{"compound": "Al,Nb co-doped antipolar orthorhombic Pbca HfO₂ with 6.25% Al and 6.25% Nb on the cation sites", "system": "epitaxially strained to the (001) plane of the polar phase at 0% biaxial strain, in its own lowest-energy orientation, single Hf₂₈Al₂Nb₂O₆₄ SQS", "method": "r²SCAN+rVV10", "average volume per cation [Å³]": 32.60, "average biaxial film stress σf (compressive negative) [GPa]": 3.3}
{"compound": "wurtzite AlN with Mg on 12.5% of the cation sites and compensating vacancies on 4.17% of the N sites", "system": "stress-free, one quasi-random Al42Mg6N46 cell, lowest unconstrained path found for polarization reversal in 48 formula units", "method": "r²SCAN+rVV10", "V‡ per cation site [Å³]": 21.76, "c/a at the transition state": 1.594, "calculated band gap (at the transition state) [eV]": 1.07}
{"compound": "polar Pca2₁ HfO₂ with cation-site fractions of 6.25% Ca and 12.5% Nb", "system": "σ = 0, single SQS configuration, Hf₂₆Nb₄Ca₂O₆₄", "method": "r²SCAN+rVV10", "average volume per cation [Å³]": 33.22, "mean polar shift of the anions from ideal fluorite positions [Å]": 0.272}
{"compound": "wurtzite GaN with Lu on 33.3% of the cation sites", "system": "(0001) film at -1% biaxial strain, one quasi-random Ga32Lu16N48 cell, uniform polarization reversal through the layered hexagonal structure", "method": "r²SCAN+rVV10", "V‡ per cation site [Å³]": 24.62, "c/a at the transition state": 1.548, "calculated band gap (at the transition state) [eV]": 2.02}
{"compound": "polar orthorhombic (Pca21) Hf0.5Zr0.5O2 with C on 1.56% of the anion sites and compensating vacancies on 1.56% of the O sites", "system": "stress-free, one quasi-random Hf16Zr16CO62 cell, lowest unconstrained path found for polarization reversal in 32 formula units", "method": "r²SCAN+rVV10", "V‡ per cation site [Å³]": 33.62, "calculated band gap (at the transition state) [eV]": 3.23}
{"compound": "polar Pca2₁ ZrO₂ containing Nd on 6.25% of cation sites together with compensating O-site vacancies on 1.56% of O sites", "system": "(001) film, 0% biaxial strain, Zr₃₀Nd₂O₆₃ SQS cell, homogeneous polarization switching via the tetragonal phase", "method": "r²SCAN+rVV10", "remark": "4f levels left out", "V‡ per cation site [Å³]": 34.51, "calculated band gap (at the transition state) [eV]": 3.94}
{"compound": "polar Pca2₁ Hf₀.₅Zr₀.₅O₂ containing Sr on 6.25% of cation sites together with compensating O-site vacancies on 3.12% of O sites", "system": "biaxially strained (+2%) (111) film, single Hf₁₅Zr₁₅Sr₂O₆₂ SQS, coherent polarization reversal by exchange of the polar and nonpolar spacer layers", "method": "r²SCAN+rVV10", "V‡ per cation site [Å³]": 34.55, "calculated band gap (at the transition state) [eV]": 4.28}
{"compound": "orthorhombic Pca2₁ Hf₀.₅Zr₀.₅O₂", "system": "epitaxially strained to the (101) plane of the polar phase at -2% biaxial strain, in its own lowest-energy orientation, single Hf₁₆Zr₁₆O₆₄ SQS", "method": "r²SCAN+rVV10", "average volume per cation [Å³]": 32.74, "average biaxial film stress σf (compressive negative) [GPa]": -8.5}
{"compound": "Hf₀.₅Zr₀.₅O₂ (polar orthorhombic, No. 29) doped with Al on 6.25% of cation sites and F on 3.12% of anion sites", "system": "zero pressure, single Hf₁₅Zr₁₅Al₂O₆₂F₂ SQS realization, uniform (no nucleation or domain walls) switching through the tetragonal phase", "method": "r²SCAN+rVV10", "remark": "the tetragonal structure is distorted", "V‡ per cation site [Å³]": 33.49, "calculated band gap (at the transition state) [eV]": 4.59}
{"compound": "polar Pca2₁ ZrO₂ containing Ho on 6.25% of cation sites together with compensating O-site vacancies on 1.56% of O sites", "system": "zero external stress, one special quasi-random Zr₃₀Ho₂O₆₃ cell, domain-wall-free switching with interchange of the spacer and polar layers", "method": "r²SCAN+rVV10", "remark": "4f levels left out", "V‡ per cation site [Å³]": 34.28, "calculated band gap (at the transition state) [eV]": 4.01}